With r2SCAN, we obtain for the Hf-Co-Zn compound HfCo₂Zn (No. 123) a CIE L* of 78, a CIELAB a* of 0.00, a b* (CIELAB color) of 4 and a C* value in CIELAB color space of 4.
With r2SCAN, we obtain for TmCr2Si2 (I4/mmm) a CIE L* of 77, a CIELAB a* of 3, a b* (CIELAB color) of 10 and a C* value in CIELAB color space of 10.
Calculations on the yttrium nickel palladium silicide YNiPdSi₂ (No. 119) with r2SCAN yield a CIE L* of 72, a CIELAB a* of 7, a b* (CIELAB color) of 5 and a C* value in CIELAB color space of 9.
Calculations on Y4Ga2Te (I-42d) with r2SCAN yield a CIE L* of 70, a CIELAB a* of 1, a b* (CIELAB color) of 2 and a C* value in CIELAB color space of 3.
With r2SCAN, we obtain for the Mg-Mo-Ru compound MgMoRu₂ (No. 123) a CIE L* of 81, a CIELAB a* of -1, a b* (CIELAB color) of 2 and a C* value in CIELAB color space of 2.
With r2SCAN, we obtain for the gold silver antimonide Au₂AgSb (No. 26) a CIE L* of 87, a CIELAB a* of 0.00, a b* (CIELAB color) of 5 and a C* value in CIELAB color space of 5.
With r2SCAN, we obtain for the barium platinum bismuth arsenide BaPt₂BiAs (No. 11) a CIE L* of 71, a CIELAB a* of 4, a b* (CIELAB color) of 4 and a C* value in CIELAB color space of 6.
Calculations on the Pd-Au-Sn compound Pd₄AuSn (No. 12) with r2SCAN yield a CIE L* of 81, a CIELAB a* of 0.00, a b* (CIELAB color) of 7 and a C* value in CIELAB color space of 7.
Calculations on CeTiGe (P4/nmm) with r2SCAN yield a CIE L* of 74, a CIELAB a* of 1, a b* (CIELAB color) of 0.00 and a C* value in CIELAB color space of 1.
With r2SCAN, we obtain for LaRuAl4Si2 (P4/mmm) a CIE L* of 78, a CIELAB a* of 3, a b* (CIELAB color) of 3 and a C* value in CIELAB color space of 4.
With r2SCAN, we obtain for the Ca-Mg-Au-Al compound CaMgAuAl (No. 38) a CIE L* of 79, a CIELAB a* of 0.00, a b* (CIELAB color) of -3 and a C* value in CIELAB color space of 3.
Calculations on Y3Cu2Ga7 (Cmmm) with r2SCAN yield a CIE L* of 79, a CIELAB a* of 3, a b* (CIELAB color) of 2 and a C* value in CIELAB color space of 3.
With r2SCAN, we obtain for the samarium palladium antimonide SmPdSb₂ (No. 129) a CIE L* of 73, a CIELAB a* of 10, a b* (CIELAB color) of -1 and a C* value in CIELAB color space of 10.
With r2SCAN, we obtain for the Ta-W-Mn compound Ta₂WMn (No. 225) a CIE L* of 78, a CIELAB a* of -1, a b* (CIELAB color) of -4 and a C* value in CIELAB color space of 4.
Calculations on the Rh-Ag-In compound RhAgIn₂ (No. 123) with r2SCAN yield a CIE L* of 79, a CIELAB a* of 0.00, a b* (CIELAB color) of 8 and a C* value in CIELAB color space of 8.
With r2SCAN, we obtain for the yttrium iron silicide YFe₃Si₂ (No. 191) a CIE L* of 77, a CIELAB a* of 7, a b* (CIELAB color) of 2 and a C* value in CIELAB color space of 7.